{"formula": "tetragonal La2Au2Sb", "sg": "#127", "xc": "r2SCAN+rVV10", "dNN(Au–Au) [Å]": 2.78, "first-neighbor distance r(La–Au) [Å]": 3.07, "first-neighbor distance r(Au–Sb) [Å]": 3.15}
{"formula": "cubic MnFeIrGa", "sg": "#216", "xc": "DFT (r2SCAN)", "Drude plasma frequency [eV]": 3.62, "square root of the mean-square Fermi velocity [×10⁵ m/s]": 3.74, "product of electrical resistivity ρ and carrier mean free path λ [×10⁻¹⁶ Ω m²]": 15.6}
{"formula": "rhombohedral Ac6NpO12", "sg": "#148", "xc": "r2SCAN+U", "n(Np 5f) per atom summed over filled states": 3.5, "normalized first moment of the occupied Np 5f projected density of states about the VBM [eV]": -1.40, "n(O 2p) per atom summed over filled states": 4.7, "normalized first moment of the occupied O 2p projected density of states about the VBM [eV]": -1.47}
{"formula": "monoclinic Y2Mn4Co3C3", "sg": "#15", "xc": "DFT (r2SCAN)", "ΔEf [eV/atom]": -0.13}
{"formula": "monoclinic Ni6Si5", "sg": "#11", "xc": "DFT (r2SCAN)", "mean Ni Bader volume [Å³]": 12.2, "mean Si Bader volume [Å³]": 11.7}
{"formula": "tetragonal LaMnCuP2", "sg": "#119", "xc": "DFT (r2SCAN)", "max. atomic-sphere spin moment ms [μB]": 3.45}
{"formula": "rhombohedral Tl2MgMnO6", "sg": "#146", "xc": "DFT (r2SCAN)", "net spin moment [Bohr magnetons per atom]": 0.00}
{"formula": "monoclinic CaLa2CoO6", "sg": "#14", "xc": "r2SCAN+U shifted to the HSE06 gap", "E_onset (direct absorption, α = 1/μm) [eV]": 3.21, "computed absorption onset relative to the band gap [eV]": 0.11, "E_onset (direct absorption, α = 10/μm) [eV]": 3.49, "direct optical absorption coefficient α at λ = 589 nm [per μm]": 0.00, "ideal PCE at 0.5 μm absorber thickness (direct transitions only) [%]": 2.6}